1. manganese iron oxide (Mn2FeO3) (Ibam, orthorhombic): hybrid DFT (HSE06) theoretical band gap E_g 2.21 eV
2. magnesium boride (Mg5B4) (Pmmm, orthorhombic), spin-paired calculation: DFT (r2SCAN) volumetric mass density 2.19 g/cm^3, crystal binding energy relative to isolated atoms 3.80 eV per atom, Fermi-level density of states 0.27 per eV per atom
3. AlSi2Bi (C2/m, monoclinic), spin-paired calculation: r2SCAN+rVV10 theoretical band gap E_g 0.00 eV
4. Ti4Mo2Mn7 (R-3m): DFT-PBEsol bulk modulus 240 GPa
5. Ni3CoO4 (Cmmm): hybrid DFT (HSE06) net magnetization 0.12 μB/atom
6. Rb2GeF6 (I-42m): DFT (r2SCAN) r2SCAN electronic dielectric constant 1.78
7. magnesium tantalum oxide (Mg2TaO4) (C2221, orthorhombic): DFT (r2SCAN) net magnetization 0.00 μB/atom
8. iron palladium fluoride (FePdF4) (Cmmm, orthorhombic): r2SCAN+U mean atomic volume 13.1 A^3/atom
9. aluminum niobate (I41md, tetragonal): DFT (r2SCAN) mean atomic volume 10.3 A^3/atom
10. Ba2GeSiP4 (P21/m, monoclinic): DFT (r2SCAN) net magnetization 0.00 μB/atom
11. Ga2SbAs (I-42d, tetragonal): r2SCAN+rVV10 net magnetization 0.00 μB/atom
12. iron rhenium fluoride (FeReF7) (P21, monoclinic): r2SCAN+U+rVV10 enthalpy of formation -2.41 eV per atom
13. Hf2GeAs3 (P-4m2): r2SCAN+rVV10 net magnetization 0.00 μB/atom
14. niobium silicide (Nb4Si) (P4/nmm, tetragonal): DFT (r2SCAN) net magnetization 0.00 μB/atom
15. La3As4 (C2/m): the learned potential PET-MAD, at its own relaxed structure and not DFT's MLIP-relaxed volume 28.65 A^3/atom, MLIP formation energy (MLIP-relaxed structures) -1.475 eV per atom, MLIP energy above competing phases (MLIP-relaxed structures) 92 meV per atom
16. AlCrGeSe5 (P21/c, monoclinic): r2SCAN+rVV10 highest magnetic moment on any atom 2.96 μB, magnetization 0.00 T, ferromagnetic stabilization energy relative to the lowest competing magnetic order -1 meV per magnetic atom
17. ScCoSn intermetallic (P4/nmm, tetragonal): DFT (r2SCAN) mean atomic volume 19.3 A^3/atom
18. Ni2CoMoO6 (Cc): r2SCAN+U volumetric mass density 5.55 g/cm^3, energy above the convex hull of competing phases 57 meV per atom
19. In2IrO5 (C2/m): PET-OMat, harmonic, on a structure that the potential relaxed and DFT didn't MLIP-predicted lowest ω_opt(Γ) (< 0 if imaginary) 7 cm-1, MLIP highest zone-center phonon frequency without the non-analytical correction 726 cm-1, minimum phonon frequency over cell-doubling q-points with a machine-learned interatomic potential (negative values denote imaginary frequencies) 3 cm-1, wavenumber of the largest imaginary mode from a machine-learned force field (written as negative, 0 if absent) 0 cm-1, upper limit of the phonon spectrum predicted by an ML potential 756 cm-1, ⟨ω_ph⟩ (ML potential) 339 cm-1
20. VPdAu3 (Cm): DFT (r2SCAN) enthalpy of formation -0.18 eV per atom
21. Sc2RhO5 (Cc): DFT (r2SCAN) volumetric mass density 4.97 g/cm^3, energy above the convex hull of competing phases 77 meV per atom, crystal binding energy relative to isolated atoms 6.16 eV per atom, Fermi-level density of states 0.18 per eV per atom
22. tungsten molybdenum nitride (WMo3N6) (P-31m, trigonal): DFT (r2SCAN) mean atomic volume 11.2 A^3/atom
23. Li3ZnGaS4 (Cm), no spin: DFT (r2SCAN) enthalpy of formation -1.19 eV per atom
24. AuHf2O5 (P21/c): r2SCAN+U mean atomic volume 13.4 A^3/atom